First-principles data

HSE03 gives InGaS3 [Cc] (remark: doubtful: it includes the strain energy of another functional's geometry) an alloy formation enthalpy from the Cc parent compounds Ga2S3 and In2S3 of 9.515 meV per atom.
HSE03 predicts that In3GaS6 [P1] (remark: doubtful: it includes the strain energy of another functional's geometry) has an alloy formation enthalpy from the Cc parent compounds Ga2S3 and In2S3 of 10.8 meV per atom.